Crystal  Symmetry  System  Functional  Result
Be2ScGe2  P-3m1  -  r²SCAN  calculated density 4.37 g/cm³; atomisation energy per atom 4.13 eV per atom; DOS at E_F 0.33 per eV per atom
YGd2O3Cl3  Pmmn  -  PBE  maximum magnetic moment on an individual atom 6.79 μ_B; μ_0M 0.00 T; E(lowest non-FM order) − E(FM) -4 meV per magnetic atom
Al2KS2I3  P-1  -  PBE  magnetic moment per atom 0.00 μB per atom
Sr3AsN  Pnma  -  r²SCAN  E_f -1.10 eV per atom
NaAg2SI  P4/mbm  -  r2SCAN+rVV10  magnetic moment per atom 0.00 μB per atom
SnLiTeI  P4/mmm  -  HSE06  calculated minimum vertical gap between the valence and conduction bands 0.45 eV
Hg3S2F2  I213  gap: HSE06  the Bethe-Salpeter equation (on r2SCAN's bands)  BSE binding energy of the lowest singlet exciton 0.186 eV; energy offset ΔE of the lowest optically bright exciton from the lowest singlet state 0.000 meV; E(S_1) − E(T_1) 27.0 meV
LuHfBi  I4/mmm  -  r²SCAN  calculated density 12.39 g/cm³; energy relative to competing phases 165 meV/atom; atomisation energy per atom 4.77 eV per atom; DOS at E_F 0.80 per eV per atom